{"compound": "Li₂Mn₃I₈", "space_group": "R3̄m, no. 166", "method": "r2SCAN+U+rVV10 shifted to the HSE06 gap", "long-wavelength index of refraction": 2.08, "optical permittivity ε_opt": 4.34, "index of refraction at 589 nm": 2.16, "birefringence Δn at long wavelengths": 0.000, "birefringence at 589 nm": 0.000, "Abbe's number": 19}
{"compound": "K₃BP₂", "space_group": "C2/c, no. 15", "method": "r2SCAN+rVV10 shifted to the HSE06 gap", "long-wavelength index of refraction": 2.15, "optical permittivity ε_opt": 4.62, "index of refraction at 589 nm": 2.38, "birefringence Δn at long wavelengths": 0.637, "birefringence at 589 nm": 0.964, "direct-transition absorption onset at α = 1 × 10⁴ cm⁻¹ [eV]": 2.85}
{"compound": "Na₄VO₄(OH)", "space_group": "Pnma, no. 62", "method": "r2SCAN shifted to the HSE06 gap", "long-wavelength index of refraction": 1.69, "optical permittivity ε_opt": 2.84, "index of refraction at 589 nm": 1.72, "birefringence Δn at long wavelengths": 0.009, "birefringence at 589 nm": 0.009, "Abbe's number": 32}
{"compound": "MgCd₃Te₄", "space_group": "Amm2, no. 38", "method": "r2SCAN+rVV10 shifted to the HSE06 gap", "long-wavelength index of refraction": 2.56, "optical permittivity ε_opt": 6.57, "index of refraction at 589 nm": 2.91, "birefringence Δn at long wavelengths": 0.004, "birefringence at 589 nm": 0.011, "direct-transition absorption onset at α = 1 × 10⁴ cm⁻¹ [eV]": 1.96}